Calculated properties

Formula	System	Functional	Remark	Infrared intensity (per cell, field normal to the surface) [km/mol]
α-cristobalite SiO₂(101) with a single-silanol density of 4.9 nm⁻²	band of the Mo-C stretch of CH3 bonded to Mo (one mode per cell) at the reacting site after the step O-MoCl4* + AlMe3 → O-MoMeCl3* + AlMe2Cl (earlier: MoCl5 binds at O-H and loses Cl as HCl), 1.6 nm² per periodic cell	rev-vdW-DF2	not checked against measurements; the product may have lower forms	9.7